r²SCAN+rVV10 run on a shorted capacitor of wurtzite AlN (0001) between MoSi2(110) electrodes, 8 cation planes thick, tetragonal MoSi2 strained to fit the film, abrupt single-domain model, polarized from bottom to top, with one N moved from the film's outermost layer into the electrode at the top interface, one per 75 Å², neutral cell (remark: not checked against measurements; an electrode reconstructed) finished: d(vacancy–nearest N) after relaxation = 2.92 Å, d(vacancy–nearest Mo) after relaxation = 2.68 Å, d(vacancy–nearest Al) after relaxation = 1.90 Å, distance from the moved N to the nearest Si (after relaxation) = 1.78 Å, distance from the moved N to the nearest Mo (after relaxation) = 2.06 Å